Relaxed structures from a DFT study of an ordered monolayer of the amine C18H39N (R-NH2 → RNH2*, R = octadecyl) on bare CoSi2(111), ending in a Si-Co-Si trilayer

They can include metastable forms, forms that only their symmetry keeps from distorting, and reference structures, such as a clean host or a free molecule. Many lattices were held, and may come from another functional. Learned potentials proposed many of the starting structures, and made any amorphous part.

A slab (36 C, 9 Co, 78 H, 2 N and 18 Si atoms), relaxed in rev-vdW-DF2 with the first 9 atoms held:
143
Lattice="-5.6293 3.2501 0 0 -6.5001 0 0 0 54" pbc="T T F"
Si -1.876 -3.25 1
Si -3.753 0 1
Si 0 0 1
Co 0 -4.333 1.766
Co -1.877 -1.083 1.766
Co -3.753 2.167 1.766
Si -3.753 -2.167 2.532
Si 0 -2.167 2.532
Si -1.877 1.083 2.532
Si -0.016 -4.344 4.061
Si -1.892 -1.092 4.05
Si -3.77 2.158 4.05
Co -3.764 -2.171 4.878
Co -0.011 -2.18 4.878
Co -1.886 1.08 4.882
Si -1.877 -3.257 5.674
Si -3.764 -0.008 5.676
Si -0.004 0.002 5.662
Si -3.766 -2.178 7.201
Si -0.013 -2.176 7.199
Si -1.898 1.069 7.204
Co -1.887 -3.269 7.98
Co -3.774 -0.007 7.98
Co -0.015 -0.01 7.959
Si -1.893 -1.1 8.649
Si -0.018 -4.347 8.669
Si -3.767 2.162 8.689
N -5.528 -1.189 10.611
H -4.594 -1.595 10.779
H -5.21 0.88 10.762
H -0.66 -5.114 10.948
H -2.327 -0.004 10.939
C -0.079 -3.163 11.35
H -1.162 -2.953 11.316
N -1.946 0.568 11.708
H -2.68 1.189 12.053
H -1.08 -1.197 12.383
H -4.308 -0.654 12.799
C -1.263 -0.185 12.762
C -5.153 0.056 12.781
H -0.253 -6.248 12.934
H -4.705 1.045 13
H -0.977 -4.492 13.745
C -0.48 -3.532 13.931
H -1.291 -2.783 13.977
H -2.746 -1.06 14.081
C -2.012 -0.235 14.096
H -2.611 0.69 14.204
H -0.513 -1.279 15.263
H -4.674 -1.204 15.261
C -1.129 -0.372 15.33
C -5.361 -0.336 15.271
H -4.698 0.548 15.348
H -0.41 -6.038 15.363
H -1.257 -4.533 16.494
C -0.601 -3.65 16.528
H -1.287 -2.789 16.549
H -2.641 -1.272 16.59
C -1.96 -0.399 16.612
H -2.63 0.483 16.629
H -4.728 -1.302 17.804
C -5.401 -0.423 17.816
H -4.723 0.453 17.828
H -0.457 -6.059 17.91
H -0.468 -1.303 17.888
C -1.134 -0.426 17.892
H -1.276 -4.557 19.098
C -0.605 -3.685 19.1
H -1.278 -2.814 19.109
H -2.663 -1.314 19.142
C -1.989 -0.436 19.156
H -2.664 0.442 19.152
H -0.495 -6.069 20.449
H -4.721 -1.319 20.376
H -0.495 -1.312 20.445
C -5.394 -0.44 20.38
C -1.167 -0.44 20.442
H -4.72 0.438 20.381
H -1.274 -4.563 21.661
C -0.601 -3.692 21.661
H -1.274 -2.821 21.662
H -2.687 -1.322 21.706
C -2.014 -0.442 21.711
H -2.689 0.436 21.707
H -4.724 -1.321 22.947
C -5.397 -0.442 22.944
H -4.723 0.436 22.946
H -0.512 -6.07 22.993
H -0.511 -1.313 22.994
C -1.184 -0.442 22.992
H -1.282 -4.561 24.221
C -0.609 -3.69 24.222
H -1.28 -2.818 24.22
H -2.698 -1.32 24.266
C -2.025 -0.441 24.267
H -2.699 0.438 24.263
H -0.519 -6.066 25.545
H -4.734 -1.318 25.51
H -0.517 -1.309 25.548
C -5.407 -0.439 25.505
C -1.191 -0.438 25.546
H -4.732 0.439 25.506
H -1.291 -4.555 26.784
C -0.619 -3.684 26.782
H -1.292 -2.812 26.777
H -2.703 -1.316 26.823
C -2.031 -0.436 26.822
H -2.706 0.441 26.817
H -0.527 -6.056 28.099
H -4.742 -1.305 28.071
H -0.524 -1.299 28.108
C -5.415 -0.426 28.063
C -1.198 -0.429 28.102
H -4.741 0.452 28.058
C -0.624 -3.666 29.341
H -1.301 -2.799 29.331
H -1.29 -4.542 29.354
H -2.712 -1.3 29.382
C -2.04 -0.421 29.377
H -2.715 0.456 29.365
H -0.52 -6.044 30.635
H -4.736 -1.266 30.631
C -5.414 -0.392 30.619
H -4.746 0.491 30.604
H -0.553 -1.285 30.687
C -1.209 -0.403 30.659
H -1.267 -4.515 31.919
C -0.618 -3.629 31.9
H -1.31 -2.772 31.879
C -2.049 -0.335 31.936
H -2.694 0.564 31.891
H -2.75 -1.189 31.967
H -0.329 -6.163 33.058
H -4.723 -1.199 33.227
C -5.398 -0.33 33.167
C -1.214 -0.301 33.22
H -4.766 0.571 33.19
H -0.815 -1.305 33.425
H -0.391 -3.58 34.076
H -2.388 1.204 34.282
C -1.979 0.193 34.447
H -2.825 -0.47 34.688
H -1.327 0.236 35.333

A slab (36 C, 9 Co, 78 H, 2 N and 18 Si atoms), relaxed in rev-vdW-DF2 with the first 9 atoms held:
143
Lattice="-5.6293 3.2501 0 0 -6.5001 0 0 0 54" pbc="T T F"
Si -1.876 -3.25 1
Si -3.753 0 1
Si 0 0 1
Co 0 -4.333 1.766
Co -1.877 -1.083 1.766
Co -3.753 2.167 1.766
Si -3.753 -2.167 2.532
Si 0 -2.167 2.532
Si -1.877 1.083 2.532
Si -1.899 -1.099 4.046
Si -0.024 -4.342 4.062
Si -3.772 2.155 4.064
Co -3.776 -2.169 4.873
Co -0.014 -2.171 4.873
Co -1.889 1.064 4.873
Si -1.889 -3.254 5.631
Si -5.628 -3.247 5.698
Si -3.771 0.001 5.693
Si -3.776 -2.16 7.212
Si -0.028 -2.157 7.201
Si -1.904 1.058 7.192
Co -1.902 -3.261 7.911
Co -3.781 0.005 8.003
Co -0.026 0.004 8.014
Si -0.055 -4.331 8.68
Si -3.75 2.155 8.685
Si -1.889 -1.067 8.754
H -4.531 -2.829 10.348
H -0.195 -2.764 10.548
N -3.765 -3.445 10.678
H -2.889 -2.9 10.688
N -5.494 -0.488 10.682
H -4.467 -0.445 10.789
H -1.628 -4.375 11.594
H -0.283 -5.466 11.799
C -0.552 -4.398 11.811
H -3.572 1.379 11.924
H -5.181 2.127 11.874
C -4.099 2.354 11.918
C -0.222 -3.752 13.158
C -3.774 -3.372 13.192
H -2.692 -3.166 13.228
H -0.633 -2.725 13.174
H -4.25 -2.382 13.155
H -4.753 -0.378 13.229
H -1.803 -4.65 14.349
H -0.303 -5.541 14.377
C -0.712 -4.519 14.388
H -5.306 2.234 14.431
H -3.777 1.368 14.456
C -4.21 2.387 14.454
C -0.32 -3.823 15.695
C -3.824 -3.398 15.746
H -0.742 -2.8 15.704
H -4.252 -2.384 15.749
H -4.852 -0.428 15.714
H -2.735 -3.243 15.769
H -0.334 -5.582 16.955
H -1.844 -4.71 16.951
C -0.753 -4.564 16.96
H -3.838 1.333 16.995
H -5.359 2.212 16.988
C -4.262 2.356 17.005
C -0.345 -3.85 18.25
C -3.859 -3.438 18.297
H -2.768 -3.29 18.308
H -0.769 -2.827 18.255
H -4.278 -2.42 18.305
H -4.876 -0.454 18.257
H -0.349 -5.601 19.519
H -1.859 -4.731 19.519
C -0.768 -4.584 19.523
H -3.862 1.299 19.553
H -5.385 2.178 19.552
C -4.287 2.322 19.561
C -0.355 -3.867 20.809
C -3.876 -3.465 20.847
H -0.779 -2.844 20.813
H -4.887 -0.472 20.814
H -2.785 -3.318 20.852
H -4.295 -2.447 20.852
H -0.359 -5.616 22.082
H -1.868 -4.745 22.081
C -0.777 -4.598 22.084
H -3.874 1.279 22.113
H -5.396 2.157 22.113
C -4.299 2.302 22.118
C -0.363 -3.879 23.368
C -3.884 -3.479 23.4
H -2.793 -3.333 23.402
H -0.787 -2.856 23.371
H -4.303 -2.461 23.401
H -4.894 -0.485 23.371
H -0.367 -5.627 24.639
H -1.876 -4.755 24.639
C -0.785 -4.609 24.642
H -3.882 1.271 24.675
H -5.404 2.15 24.673
C -4.306 2.294 24.675
C -0.371 -3.893 25.927
H -0.794 -2.87 25.933
H -4.902 -0.499 25.933
C -3.889 -3.484 25.955
H -2.798 -3.336 25.955
H -4.308 -2.466 25.956
H -0.377 -5.646 27.192
H -1.886 -4.772 27.194
C -0.795 -4.627 27.198
H -3.883 1.267 27.231
H -5.405 2.145 27.232
C -4.307 2.29 27.232
C -0.381 -3.914 28.484
C -3.89 -3.49 28.515
H -2.8 -3.344 28.518
H -0.804 -2.891 28.491
H -4.31 -2.473 28.52
H -4.913 -0.52 28.489
H -0.386 -5.666 29.753
H -1.895 -4.792 29.754
C -0.804 -4.648 29.756
H -3.892 1.247 29.766
H -5.413 2.123 29.768
C -4.315 2.27 29.782
C -0.385 -3.926 31.035
H -0.808 -2.903 31.032
H -4.917 -0.533 31.03
C -3.917 -3.541 31.089
H -2.826 -3.397 31.116
H -4.337 -2.524 31.116
H -0.379 -5.659 32.322
H -1.889 -4.789 32.321
C -0.799 -4.643 32.319
H -3.95 1.149 32.256
H -5.469 2.027 32.256
C -4.374 2.168 32.316
C -0.375 -3.905 33.589
H -0.816 -2.896 33.632
H -4.909 -0.531 33.634
C -4.017 -3.716 33.667
H -2.932 -3.604 33.789
H -4.461 -2.719 33.79
H -0.687 -4.446 34.495
H -4.38 2.155 34.495

A slab (36 C, 9 Co, 78 H, 2 N and 18 Si atoms), relaxed in rev-vdW-DF2 with the first 9 atoms held:
143
Lattice="-5.6293 3.2501 0 0 -6.5001 0 0 0 54" pbc="T T F"
Si -1.876 -3.25 1
Si -3.753 0 1
Si 0 0 1
Co 0 -4.333 1.766
Co -1.877 -1.083 1.766
Co -3.753 2.167 1.766
Si -3.753 -2.167 2.532
Si 0 -2.167 2.532
Si -1.877 1.083 2.532
Si -3.765 2.153 4.05
Si -0.011 -4.344 4.05
Si -1.889 -1.096 4.06
Co -3.757 -2.179 4.881
Co -0.013 -2.17 4.877
Co -1.88 1.071 4.877
Si -3.749 -0.009 5.649
Si -1.878 -3.252 5.669
Si -0.008 -0.007 5.68
Si -3.768 -2.187 7.206
Si -0.009 -2.184 7.194
Si -1.883 1.073 7.202
Co -3.76 -0.025 7.94
Co -1.882 -3.257 7.977
Co -0.018 -0.014 7.99
Si -3.777 2.139 8.632
Si -0.008 -4.339 8.692
Si -1.867 -1.095 8.674
N -2.219 -0.99 10.606
H -3.019 -0.334 10.638
H -3.026 -3.995 10.937
H -2.552 -1.948 10.899
H -0.655 0.269 11.28
H -0.461 -1.465 11.631
C -1.19 -0.636 11.618
H -1.64 -4.1 11.82
N -2.54 -3.613 11.768
H -2.507 0.442 12.932
C -3.327 -3.735 12.994
H -4.053 -2.899 13.022
C -1.887 -0.466 12.969
H -3.939 1.838 13.023
H -2.599 -1.298 13.087
H -0.315 -6.047 14.164
H -1.753 -4.543 14.223
C -2.442 -3.683 14.235
H -1.792 -2.797 14.184
H -0.313 -1.308 14.194
C -0.983 -0.428 14.2
C -3.237 -3.674 15.537
H -3.911 -2.796 15.549
H -2.464 -1.283 15.516
C -1.79 -0.411 15.5
H -2.463 0.459 15.506
H -3.909 1.946 15.565
H -0.27 -6.028 16.767
H -1.694 -4.532 16.785
C -2.369 -3.662 16.794
H -1.7 -2.788 16.775
H -0.268 -1.286 16.768
C -0.941 -0.407 16.77
C -3.186 -3.659 18.085
H -3.86 -2.781 18.091
H -2.442 -1.281 18.057
C -1.771 -0.408 18.054
H -2.445 0.463 18.058
H -3.859 1.962 18.094
H -0.256 -6.029 19.326
H -1.664 -2.786 19.349
H -0.255 -1.286 19.327
C -0.929 -0.407 19.329
H -1.665 -4.529 19.351
C -2.337 -3.657 19.355
C -3.168 -3.656 20.638
H -3.842 -2.777 20.64
H -2.433 -1.28 20.612
C -1.762 -0.408 20.609
H -2.435 0.464 20.612
H -3.841 1.966 20.641
H -0.248 -6.027 21.884
H -1.656 -4.528 21.914
C -2.328 -3.656 21.916
H -1.656 -2.784 21.914
H -0.247 -1.284 21.884
C -0.921 -0.406 21.885
C -3.164 -3.657 23.196
H -3.837 -2.778 23.197
H -2.428 -1.279 23.165
C -1.756 -0.407 23.164
H -2.429 0.465 23.166
H -3.837 1.965 23.195
H -0.245 -6.029 24.442
H -0.244 -1.286 24.441
C -0.918 -0.407 24.441
H -1.655 -4.53 24.473
C -2.327 -3.658 24.475
H -1.655 -2.787 24.475
H -2.429 -1.281 25.716
C -1.757 -0.409 25.717
H -2.429 0.462 25.718
C -3.163 -3.659 25.756
H -3.837 -2.781 25.756
H -3.837 1.963 25.755
H -0.249 -6.032 26.998
H -1.654 -4.532 27.035
C -2.326 -3.66 27.036
H -1.654 -2.789 27.035
H -0.249 -1.288 26.997
C -0.923 -0.41 26.996
C -3.163 -3.66 28.317
H -3.837 -2.781 28.315
H -2.433 -1.283 28.271
C -1.763 -0.41 28.271
H -2.435 0.461 28.27
H -3.837 1.962 28.315
H -0.252 -6.031 29.544
H -0.25 -1.287 29.545
C -0.925 -0.409 29.546
H -1.659 -4.532 29.603
C -2.331 -3.66 29.601
H -1.658 -2.789 29.602
H -2.424 -1.284 30.837
C -1.755 -0.41 30.828
H -2.429 0.461 30.834
C -3.177 -3.659 30.875
H -3.85 -2.78 30.865
H -3.851 1.964 30.866
H -0.232 -6.025 32.076
H -0.227 -1.281 32.08
C -0.901 -0.404 32.093
H -1.693 -4.532 32.183
C -2.362 -3.658 32.171
H -1.686 -2.79 32.177
C -3.22 -3.649 33.441
H -3.887 -2.766 33.422
H -2.366 -1.29 33.436
C -1.724 -0.404 33.375
H -2.391 0.464 33.418
H -3.9 1.978 33.428
H -1.084 -0.386 34.272
C -2.412 -3.652 34.742
H -1.791 -4.555 34.829
H -1.736 -2.787 34.8
H -3.073 -3.617 35.621

A slab (36 C, 12 Co, 78 H, 2 N and 24 Si atoms), relaxed in rev-vdW-DF2 with the first 12 atoms held:
152
Lattice="-7.5057 0 0 0 -6.5001 0 0 0 54" pbc="T T F"
Si -5.629 -3.25 1
Si -1.876 -3.25 1
Si -3.753 0 1
Si 0 0 1
Co -3.753 -4.333 1.766
Co 0 -4.333 1.766
Co -5.629 -1.083 1.766
Co -1.877 -1.083 1.766
Si -5.629 -5.417 2.532
Si -1.877 -5.417 2.532
Si -3.753 -2.167 2.532
Si 0 -2.167 2.532
Si -3.763 -4.35 4.045
Si -5.623 -1.083 4.046
Si -0.002 -4.343 4.056
Si -1.871 -1.106 4.059
Co -5.642 -5.413 4.884
Co -1.882 -5.435 4.858
Co -7.485 -2.175 4.873
Co -3.751 -2.183 4.874
Si -1.867 -3.262 5.646
Si -5.625 -3.259 5.723
Si -3.763 -0.013 5.664
Si -0.01 -0.003 5.691
Si -5.665 -5.434 7.213
Si -1.894 -5.443 7.184
Si -7.483 -2.181 7.19
Si -3.744 -2.186 7.2
Co -1.846 -3.281 7.936
Co -3.777 -0.019 7.948
Co -5.616 -3.259 8.044
Co -0.051 -0.031 8.001
Si -3.736 -4.362 8.678
Si -7.496 -4.327 8.699
Si -5.669 -1.088 8.724
Si -1.913 -1.129 8.715
H -3.342 -2.212 10.401
H -7.375 -5.86 10.503
N -7.466 -4.845 10.716
N -2.582 -1.556 10.662
H -3.12 -6.042 10.862
H -0.91 -4.686 11.081
H -5.474 -4.326 11.05
H -1.856 -2.115 11.127
H -6.715 -2.251 11.434
C -3.061 -0.436 11.514
C -6.411 -4.376 11.641
H -4.097 -0.641 11.837
C -6.729 -3.013 12.239
H -1.1 -0.164 12.376
H -6.273 -5.117 12.452
H -2.478 -4.544 12.666
H -0.246 -3.029 12.671
C -2.156 -0.186 12.71
H -4.713 -2.602 12.918
C -5.734 -2.653 13.346
H -6.021 -0.508 13.348
C -2.5 -5.371 13.408
H -2.232 -1.021 13.433
H -3.547 -5.405 13.768
H -5.709 -3.476 14.089
C -6.061 -1.347 14.07
H -0.521 -5.01 14.205
H -7.106 -1.384 14.434
H -1.883 -2.905 14.52
C -1.567 -5.043 14.569
H -4.081 -1.023 14.896
C -5.13 -1.054 15.249
H -1.6 -5.866 15.31
H -5.416 -5.408 15.258
C -1.905 -3.727 15.264
H -2.946 -3.763 15.64
C -5.463 -6.251 15.977
H -7.424 -3.348 16.033
H -5.18 -1.896 15.969
H -6.512 -6.285 16.33
C -0.958 -3.393 16.413
H -1.273 -1.255 16.384
H -3.487 -5.929 16.81
H -0.973 -4.221 17.15
H -4.825 -3.809 17.142
C -1.3 -2.084 17.119
C -4.539 -5.954 17.159
H -2.345 -2.126 17.487
C -4.869 -4.642 17.872
H -6.825 -1.721 17.913
H -4.595 -0.288 17.886
H -5.916 -4.671 18.231
H -0.669 -6.12 18.255
C -0.364 -1.761 18.28
H -2.889 -4.303 18.688
C -3.938 -4.33 19.045
H -0.393 -2.591 19.014
H -4.227 -2.186 19.018
C -0.706 -0.452 18.987
H -1.754 -0.49 19.347
H -3.984 -5.16 19.778
C -4.271 -3.016 19.751
H -6.235 -0.104 19.799
H -0.074 -4.494 20.13
H -5.319 -3.045 20.109
C -7.283 -0.136 20.157
H -2.293 -2.668 20.566
C -0.115 -5.325 20.863
C -3.342 -2.701 20.924
H -7.324 -0.967 20.89
H -3.635 -0.556 20.904
H -1.163 -5.359 21.222
C -3.678 -1.389 21.634
H -5.643 -4.98 21.676
H -3.384 -3.532 21.656
C -6.691 -5.012 22.034
H -6.979 -2.868 22.01
H -4.725 -1.421 21.992
H -1.699 -1.052 22.449
C -7.029 -3.701 22.74
H -6.733 -5.842 22.766
H -3.03 -5.432 22.79
C -2.748 -1.079 22.807
H -0.574 -3.731 23.091
C -3.075 -6.266 23.519
H -2.795 -1.91 23.538
H -5.056 -3.369 23.571
H -4.121 -6.293 23.881
C -6.108 -3.393 23.92
H -6.355 -1.246 23.892
H -1.092 -5.939 24.324
C -6.442 -2.077 24.62
C -2.138 -5.964 24.689
H -6.164 -4.222 24.651
H -2.407 -3.816 24.689
H -7.503 -2.088 24.938
C -2.454 -4.655 25.412
H -2.183 -0.299 25.415
H -4.489 -1.797 25.509
H -5.774 -6.14 25.741
H -3.498 -4.677 25.78
C -5.55 -1.784 25.826
H -0.469 -4.338 26.205
C -5.863 -0.446 26.495
C -1.509 -4.366 26.58
H -5.655 -2.6 26.568
H -1.783 -2.203 26.613
H -6.92 -0.44 26.82
H -1.55 -5.208 27.296
C -1.833 -3.06 27.304
H -3.894 -0.12 27.375
H -2.851 -3.082 27.728
C -4.953 -0.137 27.682
H -5.188 -5.66 28.132
H -1.129 -2.866 28.129
H -5.056 -0.902 28.47

A slab (36 C, 12 Co, 78 H, 2 N and 24 Si atoms), relaxed in rev-vdW-DF2 with the first 12 atoms held:
152
Lattice="-7.5057 0 0 0 -6.5001 0 0 0 54" pbc="T T F"
Si -5.629 -3.25 1
Si -1.876 -3.25 1
Si -3.753 0 1
Si 0 0 1
Co -3.753 -4.333 1.766
Co 0 -4.333 1.766
Co -5.629 -1.083 1.766
Co -1.877 -1.083 1.766
Si -5.629 -5.417 2.532
Si -1.877 -5.417 2.532
Si -3.753 -2.167 2.532
Si 0 -2.167 2.532
Si -7.504 -4.348 4.042
Si -3.755 -4.344 4.039
Si -1.876 -1.088 4.049
Si -5.627 -1.108 4.06
Co -5.627 -5.434 4.872
Co -1.88 -5.402 4.869
Co -3.745 -2.181 4.887
Co -0.003 -2.185 4.886
Si -5.626 -3.253 5.689
Si -1.876 -3.253 5.733
Si -3.75 -0.007 5.675
Si -0.003 -0.005 5.655
Si -5.621 -5.429 7.195
Si -1.884 -5.413 7.179
Si -3.738 -2.192 7.215
Si -0.006 -2.193 7.212
Co -0.002 -0.018 7.935
Co -5.621 -3.262 7.997
Co -3.752 -0.014 7.964
Co -1.876 -3.267 8.068
Si -7.5 -4.374 8.66
Si -3.752 -4.369 8.738
Si -5.633 -1.083 8.685
Si -1.874 -1.069 8.667
N -5.728 -0.903 10.621
H -5.811 -6.389 10.796
H -1.04 -2.685 10.767
H -6.629 -1.374 10.938
H -4.525 -2.544 11.044
H -3.676 -0.989 11.1
H -7.173 -4.395 11.304
C -4.606 -1.501 11.398
N -0.473 -2.504 11.614
C -7.481 -3.772 12.167
H -1.092 -2.035 12.286
H -1.846 -4.824 12.445
H -6.562 -3.58 12.752
C -4.848 -1.469 12.91
H -0.103 -0.021 12.876
C -0.958 -4.543 13.044
H -4.07 -3.48 12.975
H -5.927 -1.6 13.093
H -4.588 -0.478 13.33
C -4.092 -2.59 13.635
C -0.308 -5.777 13.668
H -3.034 -2.31 13.789
H -1.316 -3.875 13.853
H -6.824 -5.494 14.082
H -2.126 -0.217 14.392
H -0.303 -1.916 14.676
C -1.133 -6.417 14.784
H -4.044 -5.041 14.772
H -5.804 -3.191 14.8
C -4.726 -3.004 14.964
C -0.448 -1.118 15.431
H -1.338 -5.657 15.562
C -4.098 -4.262 15.559
H -4.677 -2.173 15.694
H -3.049 -4.059 15.849
H -6.934 -0.824 15.753
H -2.237 -1.952 16.319
H -5.897 -5.068 16.443
H -0.435 -3.702 16.483
C -1.208 -1.687 16.628
H -4.071 -0.321 16.559
C -4.863 -4.823 16.756
C -0.532 -2.906 17.249
C -4.209 -6.065 17.356
H -1.321 -0.899 17.398
H -4.963 -4.045 17.537
H -7.001 -2.643 17.539
H -3.189 -5.812 17.705
H -2.312 -3.715 18.178
H -6.014 -0.457 18.15
H -0.502 -5.475 18.3
H -4.166 -2.166 18.334
C -1.273 -3.461 18.464
C -5.002 -0.179 18.507
C -0.601 -4.689 19.075
C -4.326 -1.403 19.121
H -1.362 -2.67 19.235
H -5.162 -5.917 19.294
H -7.072 -4.432 19.373
H -3.313 -1.124 19.473
H -6.125 -2.296 19.926
H -2.386 -5.513 19.979
H -4.286 -4.009 20.107
H -0.56 -0.761 20.102
C -1.352 -5.257 20.279
C -5.112 -2.017 20.277
C -0.68 -6.486 20.885
C -4.432 -3.238 20.89
H -1.452 -4.472 21.054
H -5.269 -1.252 21.062
H -7.158 -6.225 21.204
H -3.413 -2.96 21.226
H -6.224 -4.117 21.728
H -2.472 -0.841 21.748
H -4.391 -5.837 21.895
H -0.64 -2.574 21.887
C -5.204 -3.84 22.062
C -1.445 -0.576 22.068
C -4.523 -5.062 22.675
C -0.771 -1.805 22.673
H -5.346 -3.069 22.844
H -1.568 -6.302 22.85
H -3.5 -4.787 22.998
H -7.254 -1.538 23.003
H -6.319 -5.906 23.54
H -2.571 -2.655 23.522
H -0.792 -4.42 23.661
H -4.534 -1.169 23.676
C -1.543 -2.402 23.848
C -5.288 -5.652 23.858
C -0.882 -3.642 24.444
C -4.624 -0.388 24.457
H -5.401 -4.881 24.644
H -1.662 -1.637 24.638
H -7.35 -3.397 24.741
H -3.586 -0.141 24.751
H -0.943 -6.24 25.402
H -2.683 -4.422 25.358
H -4.67 -2.983 25.417
H -6.421 -1.171 25.376
C -1.634 -4.213 25.646
C -5.371 -0.959 25.662
C -1.005 -5.485 26.208
C -4.735 -2.228 26.223
H -1.689 -3.446 26.443
H -7.466 -5.277 26.503
H -3.691 -2.015 26.517
H -5.427 -0.19 26.458
H -2.819 -6.279 27.126
H -6.54 -3.044 27.14
C -1.772 -6.06 27.398
C -5.497 -2.81 27.414
H -5.029 -3.737 27.782
H -1.317 -0.495 27.762
H -1.793 -5.347 28.239
H -5.528 -2.094 28.252

A slab (36 C, 12 Co, 78 H, 2 N and 24 Si atoms), relaxed in rev-vdW-DF2 with the first 12 atoms held:
152
Lattice="3.7529 6.5001 0 -3.7529 6.5001 0 0 0 54" pbc="T T F"
Si 0 0 1
Si -1.876 3.25 1
Si 1.877 3.25 1
Si 0 6.5 1
Co 0 2.167 1.766
Co -1.877 5.417 1.766
Co 1.876 5.417 1.766
Co 0 8.667 1.766
Si 0 4.333 2.532
Si -1.877 7.583 2.532
Si 1.876 7.583 2.532
Si 0 10.834 2.532
Si 1.875 5.407 4.046
Si -0.002 8.662 4.046
Si -0.001 2.16 4.053
Si -1.873 5.412 4.067
Co 0.01 4.329 4.888
Co -1.872 7.591 4.89
Co 1.868 7.575 4.862
Co -0.007 10.828 4.881
Si 1.874 9.752 5.648
Si -3.752 6.5 5.653
Si -0.006 6.498 5.691
Si -1.873 9.754 5.728
Si 0.013 4.325 7.208
Si -1.866 7.591 7.211
Si 1.851 7.56 7.168
Si -0.005 10.825 7.206
Co 1.87 9.733 7.932
Co 0.001 12.997 7.943
Co -0.017 6.478 8.013
Co -1.865 9.749 8.079
Si -0.031 2.157 8.606
Si -1.886 5.393 8.706
Si 1.884 5.441 8.707
Si 0.022 8.64 8.727
N -2.248 5.207 10.621
H 0.604 11.198 10.6
H -2.612 8.443 10.932
H -0.961 3.582 10.952
H -2.456 6.174 11.027
H -0.22 1.166 11.407
H -0.143 6.333 11.41
C -1.281 4.482 11.504
H 0.848 4.898 11.53
N -2.975 7.772 11.628
C -0.081 5.353 11.919
H -1.836 4.148 12.4
H -1.426 9.89 12.546
H -0.624 8.322 12.707
C 0.991 1.752 12.996
C -1.419 8.956 13.142
H 0.186 2.439 13.33
C 0.034 5.544 13.435
H 1.328 7.284 13.388
H 2.186 5.742 13.46
H -2.793 7.386 13.682
H -0.857 6.085 13.812
H 0.012 4.554 13.933
C 1.305 6.282 13.862
H 0.18 10.978 14.337
H 1.033 9.428 14.403
C -1.118 9.26 14.607
C 0.196 9.997 14.854
H 1.804 3.35 15.038
H -1.107 8.309 15.175
H 2.747 8.157 15.337
C 1.449 6.428 15.381
H 3.599 6.613 15.377
H 1.424 5.424 15.848
H 0.57 6.966 15.786
C 2.73 7.151 15.8
H -1.145 3.941 16.195
H -2.039 5.464 16.209
C 0.46 10.201 16.345
C -2.005 4.456 16.667
H 0.485 9.212 16.842
H -0.399 10.736 16.796
H 0.405 2.576 17.21
H -2.432 7.569 17.167
C 2.932 7.295 17.309
C 0.458 1.563 17.655
H 2.964 6.292 17.775
H 2.059 7.807 17.759
H 0.373 4.902 18.048
H -0.576 6.389 18.118
C -1.764 4.58 18.17
C -0.507 5.366 18.536
H -1.704 3.566 18.612
H -2.645 5.058 18.643
H 1.903 3.506 19.045
H -0.888 8.53 18.952
C 0.736 1.685 19.153
C -1.753 8.988 19.47
H -2.93 7.173 19.595
H -0.133 2.155 19.655
H 1.861 5.813 19.916
C -0.267 5.446 20.043
H 0.883 7.278 20.018
C 0.976 6.25 20.419
H -0.18 4.421 20.454
H -1.155 5.889 20.534
H 0.673 9.47 20.763
H -0.312 10.931 20.874
C -1.45 9.09 20.965
C -0.199 9.909 21.287
H -1.339 8.072 21.387
H 1.432 3.033 21.487
H 3.357 6.701 21.771
C 1.234 6.314 21.924
H 2.367 8.157 21.887
H 1.338 5.286 22.323
C 2.475 7.129 22.286
H 0.349 6.743 22.432
H -1.532 3.891 22.606
H -2.528 5.344 22.724
C 0.097 9.996 22.784
C -2.413 4.318 23.126
H 0.213 8.973 23.193
H -0.781 10.426 23.306
H -2.634 7.597 23.614
H 0.12 2.546 23.734
C 2.752 7.197 23.788
C 0.238 1.521 24.136
H 2.868 6.17 24.186
H 1.869 7.62 24.305
H -0.011 4.788 24.48
C -2.135 4.388 24.628
H -1.01 6.238 24.601
C -0.899 5.209 24.993
H 1.731 9.861 25.024
H 0.733 11.309 25.143
H -1.104 8.485 25.455
C 0.527 1.596 25.636
H 1.658 3.44 25.555
H -3.106 7.072 26.038
C -1.982 8.921 25.972
H -0.351 2.022 26.159
H 1.511 5.663 26.378
C -0.631 5.266 26.498
H 0.512 7.124 26.503
H -0.524 4.237 26.887
C 0.61 6.084 26.854
H -1.516 5.688 27.01
H 0.46 9.37 27.319
H -0.513 10.854 27.415
C -1.691 9.016 27.471
C -0.43 9.82 27.789
H 0.784 6.111 27.941
H -1.595 7.997 27.887
H 1.193 2.97 27.981
H -0.246 9.871 28.873
